Crystal	Case	Method	Remark	Result
reaction Rh(acac)(cod)* → Rh(cyclo[CH2CH2CHCHCH2CHCHCH])(acac)* + H* on Rh(111) precovered with 10.2 Si per nm²	1.57 nm² cell, acac: acetylacetonate, cod: 1,5-cyclooctadiene	harmonic transition-state theory on optB88-vdW//rev-vdW-DF2	the same calculation in rev-vdW-DF2 missed its lab check on clean surfaces' barriers; the barrier may be far too high, as the path may not begin at the reactant's lowest pose; the surface itself rearranges; only an estimate, as no saddle converged; may be too fast, as any rise to the separated fragments isn't counted	log10 of the reactive sticking coefficient at 300 °C 0.0
the reaction Ru(tmm)(CO)3* → Ru(CO)3* + tmm* on Ru(0001) precovered with 7.5 NH per nm²	1.59 nm² cell, tmm: trimethylenemethane	harmonic transition-state theory on RPBE//rev-vdW-DF2	the barrier may be too high, as the path starts above the reactants' lowest state; DFT didn't follow the whole path; may be too fast, as any rise to the separated fragments isn't counted	log₁₀ of the reaction probability per gas-surface collision at 300 °C, without blocking by the layer -22.2
reaction Cu(P(CH3)3)(acac)* → Cu(CH3C(O)CHC(CH2)O)(P(CH3)3)* + H* on Al-terminated θ-CuAl2(001)	acac: acetylacetonate	harmonic transition-state theory on optB88-vdW//rev-vdW-DF2	the same calculation in rev-vdW-DF2 missed its lab check on barriers; a reactant or product has no intact minimum	log10 of the reactive sticking coefficient at 300 °C 0.0
loss of one I atom from adsorbed ZnI2 to the Mo(110) surface, leaving ZnI* and I*	-	harmonic transition-state theory on rev-vdW-DF2	this method missed its lab check on barriers; the barrier may be far too high, as the path may not begin at the reactant's lowest pose; the path may not begin at the reactant's pose; no saddle, as the path falls straight to the products	log10 of the reactive sticking coefficient at 300 °C 0.0
the reaction CH3OH* → CH3O* + H* on Ir(111) precovered with 13.6 F per nm²	1.03 nm² cell	harmonic transition-state theory on r²SCAN+rVV10//rev-vdW-DF2	the same calculation in rev-vdW-DF2 missed its lab check on clean surfaces' barriers; any barrier to entering the layer is left out	log₁₀ of the reaction probability per gas-surface collision at 300 °C, without blocking by the layer 0.0
reaction Si3H8* → SiH3SiH2* + SiH3* on Si-terminated tetragonal MoSi2(112) precovered with 12.1 O per nm²	lateral cell area: 1.24 nm²	harmonic transition-state theory on r²SCAN+rVV10//rev-vdW-DF2	the same calculation in rev-vdW-DF2 missed its lab check on clean surfaces' barriers; the layer has a lower arrangement that the search missed; the surface itself rearranges; may include a further rebuilding of the surface; a lower path, on which other bonds change too, may exist; only an estimate, as no saddle converged	log₁₀ of the reaction probability per gas-surface collision at 300 °C, without blocking by the layer -10.6